{"compound": "α-cristobalite SiO2(101) with 4.9 single silanols per nm²", "system": "band of the torsion of CH3 bonded to N (mixed with the skeletal bend at Hf bonded to three N and two O; skeletal bend at N bonded to two C and Hf; one mode per cell) at the reacting site after the step O-H* + HfCp(NMe2)3 → O-Hf(NMe2)3* + CpH, 1.6 nm² cell", "method": "rev-vdW-DF2", "remark": "not checked against measurements; the product may have lower forms; less sure, as it couples to atoms that were held", "per-cell infrared absorption intensity for light polarized normal to the surface [km/mol]": 3.5}